Pb(AsF6)F3 (C2/c), (100) surface by band alignment in G0W0 (on r²SCAN's bands) -> G₀W₀ ionisation potential (IP) 13.39 eV, depth of the G0W0 conduction band minimum below the vacuum level at the most stable surface 8.71 eV
chalcopyrite copper aluminum telluride by r²SCAN+D4 -> magnetic moment per atom 0.0 μB per atom
LaCuSbAs (P4/nmm) by GGA-PBEsol -> formation energy -0.8 eV/atom
Ba2Be3O5 (P321) by HSE -> calculated minimum direct energy gap 4.51 eV